Simulation summary

clean Ru(0001) surface, HfI4 adsorbed on a full inhibitor layer of (dimethylamino)trimethylsilane (bound by SiMe3(NMe2) → SiC5H14N* + ½ H2; 1.9 per nm²), less one molecule per cell,, 1.57 nm² cell, gas at 10 Pa; transition-state theory on optB88-vdW//r²SCAN+rVV10 (remark: not checked against measurements; with estimated vibrations); log10 of the equilibrium fractional coverage by the intact molecule at 250 °C, ignoring reactions 0.0
amorphous indium gallium zinc oxide with an atomic ratio of In:Ga:Zn = 1:3:6, O atom (of those within 4 Å) whose 1s level changes most at an O vacancy holding two H (charge 0); r²SCAN ΔSCF (remark: not checked against measurements; a learned potential made the glass; some sites include a lasting rearrangement of the glass); mean O 1s core-level binding-energy shift over 4 sites (relative to the O mean in the defect-free film) 0.07 eV; lowest O 1s core-level shift among 4 sites, relative to the mean O 1s binding energy of the defect-free film -0.58 eV; ΔBE(O 1s) relative to the O mean in the defect-free film (max of 4 sites) 0.64 eV; 1-sigma scatter of the oxygen 1s core-electron binding energy shift (ΔCEBE) across 4 sites 0.51 eV
the gas-phase reaction TiH(OEt)3 → Ti(OEt)2 + EtOH; r²SCAN-D4//PBE0-D3(BJ) (remark: not checked against measurements); heat of reaction at 298 K (ΔH, negative if exothermic) 296.9 kJ/mol
P21/c monoclinic phase of ZrO₂ with Be dopants at 3.12% of cation sites and charge-neutralizing O vacancies at 1.56% of sites, stress-free, one quasi-random Zr31BeO63 cell; PBEsol (remark: not checked against measurements); total energy difference with respect to the polar Pca2_1 polymorph -59.9 meV per formula unit
the reaction Rh(acac)(cod)* → Rh(cod)* + acac* on Rh(111) precovered with 10.2 H per nm², 1.57 nm² cell, acac: acetylacetonate, cod: 1,5-cyclooctadiene; harmonic transition-state theory on optB88-vdW//rev-vdW-DF2 (remark: the same calculation in rev-vdW-DF2 missed its lab check on clean surfaces' barriers; DFT didn't follow the whole path; may be too fast, as any rise to the separated fragments isn't counted); log10 kf(200 °C) in s⁻¹ 9.4; log10 kf(300 °C) in s⁻¹ 10.1; log10 kf(400 °C) in s⁻¹ 10.6
α-Al2O3 (R-3c), Cl on O's site next to a vacancy of Al, charge +1, spin 1/2, about C1 symmetry, nucleus: Al with 6 O at 1.82 to 2.01 Å, 1.88 Å from the atom with the most spin; PBEsol on HSE06 geometries (remark: the ground state is unsure; the isotropic part lacks core polarization); isotropic hyperfine parameter a for ²⁷Al -10.7 MHz; ²⁷Al anisotropic hyperfine constant b (A∥ = a + 2b) 1.21 MHz
clean W(110) surface, reaction MoCl5 → MoCl4* + Cl* at a full inhibitor layer of 1,3-diisopropylimidazol-2-ylidene (bound by IiPr → C9H15N2* + ½ H2; 1.3 per nm²), less one molecule per cell,, 1.48 nm² cell, gas at 10 Pa; transition-state theory on optB88-vdW//r²SCAN+rVV10 (remark: not checked against measurements; from a constrained structure, not a true saddle; with estimated vibrations); common logarithm of the net per-site reaction rate in s⁻¹ at 250 °C, competition from other reactions ignored 4.1; common logarithm of the net per-site reaction rate in s⁻¹ at 400 °C, competition from other reactions ignored 4.1; common logarithm of the net per-site reaction rate in s⁻¹ at 550 °C, competition from other reactions ignored 4.0
aqueous half-reaction [Fe(NH3)4(H2O)2]³⁺ + e⁻ ⇌ [Fe(NH3)4(H2O)2]²⁺; r²SCAN-D4/SMD//B3LYP-D4 with 12 explicit outer waters (remark: the method's mean absolute error on like measurements is 0.30 V; a species may have a lower form); standard half-cell reduction potential versus SHE 0.45 V
amorphous In2O3, In atom (bonded to 5 O at 2.05 to 2.37 Å), defect-free, quenched sample 4; r²SCAN with semicore states (remark: such values missed their lab check, which had only other elements; a learned potential made the glass); ¹¹⁵In quadrupolar coupling constant C_Q -334 MHz
baddeleyite (ZrO₂), La-for-Zr substitution, charge +2, spin 3/2, about C1 symmetry, nucleus: O with 3 Zr at 2.16 to 2.30 Å and 1 O at 2.39 Å, with the most spin; HSE06 (remark: a lower, rearranged state exists); smallest-magnitude principal value of the ¹⁷O hyperfine tensor 25.9 MHz; ¹⁷O HFC principal value Aii (second largest in magnitude) 26.0 MHz; oxygen-17 hyperfine interaction tensor eigenvalue farthest from zero -95.9 MHz; core contribution to the ¹⁷O Fermi contact term 34.6 MHz
free-standing Hf₀.₅Zr₀.₅O₂ slab (parent phase: monoclinic P21/c, orientation: (110), cation layers: 8), Hf and Zr in alternate planes, at +1.5% biaxial strain, bare; r²SCAN+rVV10 (remark: not checked against measurements; the k-mesh can miss a band edge); E_vac − E_VBM at the surface with the higher E_vac 6.06 eV; ionisation potential referenced to the lower of the two faces' vacuum levels 6.03 eV; electron affinity (E_vac − EC), higher-E_vac face 1.88 eV; EA (lower-vacuum-level face) 1.84 eV; computed band gap (counting any surface states) 4.18 eV
clean Mo(110) surface, surface Mo atom (bonded to H and 10 Mo; level with the adsorbate-free surface's top heavy atom; one of 2 alike) beside reacted Mo(C6H6)2 (split into C12H11Mo (on Mo) and H (on Mo)), coverage 0.89 per nm²; r²SCAN on r²SCAN+rVV10 geometries (remark: other products may be lower); ground-state Bader charge of Mo 0.11 e; final-state Bader charge of Mo, including the core-hole charge -0.33 e
amorphous indium gallium zinc oxide with an atomic ratio of In:Ga:Zn = 2:1:2, O atom (of a hydroxyl; neighbours Zn at 2.01 Å (which has 5 O), In at 2.25 Å (4 O); H at 0.981 Å; 0.98 Å from the defect) at interstitial H (charge -1; as a hydroxyl; nearest metals Zn at 2.4 Å, Zn at 2.4 Å, Zn at 2.6 Å, In at 2.9 Å and In at 3.0 Å); r²SCAN ΔSCF (remark: a learned potential made the glass; it may ionize in a larger cell; metals trap two of the electrons, and in HSE06 such forms are almost never as stable as charge +1; includes a lasting rearrangement of the glass; without the cell's charged background, about 0.2 eV higher per unit of positive charge); oxygen 1s core-level binding energy minus its mean value in the film without defects 0.00 eV
solid Ag(C8H23Si3)(C11H20N2) (C8H23Si3 has SMILES CC[Si-]([Si](C)(C)C)[Si](C)(C)C, C11H20N2 has SMILES CC(C)(C)n1[c-][n+](C(C)(C)C)cc1), molecular crystal, space group P-1, 2 formula units per primitive cell; rev-vdW-DF2 (remark: this method missed its lab check on differences between like compounds); zero-point energy contribution to the sublimation enthalpy -3.8 kJ/mol
amorphous-phase InGaZnO₄, O atom (bonded to 1 In, 2 Ga and 1 Zn; 3.18 Å from the defect) at interstitial H (charge +1; as a hydroxyl; nearest metals In at 2.3 Å, Ga at 2.4 Å, In at 2.5 Å, Ga at 2.6 Å and Ga at 2.9 Å); r2SCAN (remark: not checked against measurements; a learned potential made the glass; without the cell's charged background, about 0.2 eV higher per unit of positive charge; with the core hole its sign may differ); initial-state contribution to the O 1s binding energy shift from the average over O atoms in the defect-free film -0.07 eV; O 1s BE shift (initial state only, same atom, defective minus pristine) -0.01 eV
cyclo[CH(SiH)CHCHCHCH] adsorbed on Si-terminated C49-TiSi2(021) (axes a < c < b); rev-vdW-DF2 (remark: this method missed its lab check); reaction energy to form it from the gases SiH₄, CH₄ and H₂ 4.60 eV